Compound, Symmetry, Case, Theory, Average nearest-neighbor distance ⟨dNN⟩ [Å], Slab thickness between the outermost nuclei [Å], Minimum distance between any two atoms [Å]
Fe2PtNi, Pmmm, "(110) surface, 8.5 Å film", PBEsol, 2.471, 6.389, 2.421